SrVO2 [No. 166] | r2SCAN (remark: not the ground state) | net moment 0.75 μB/atom